DFT results

- CoNiAl2 [P4/mmm, No. 123], external pressure of 16 GPa: MEAM (force field) (remark: doubtful: it relaxed to a cell whose proportions differ from the given one's by over 8%) lowest optical-branch frequency at the BZ center (negative for an imaginary mode) 163.8 cm⁻¹
- δ3-MoN: r²SCAN electronic density of states near the Fermi level (within about 0.4 eV) 0.360 states/eV per atom
- TaNb3O8 [C2/m, No. 12], ε_[100] = +2%, uniaxial: PBE cell length a 10.13 angstrom, unit cell dimension b 5.809 angstrom, c lattice constant 4.902 angstrom, D_calc 6.762 g/cm3, average nearest-neighbour interatomic distance 2.034 angstrom, shortest O–X distance (X in the first shell) 2.023 angstrom
- Sr2ZrRuO6 [I4/m, No. 87], ε_[100] = +3.6%, uniaxial: SCAN electronic density of states near the Fermi level (within about 0.2 eV) 0.223 states/eV per atom, spin polarization near E_F -100 %, highest spin moment of any atom 1.447 Bohr magnetons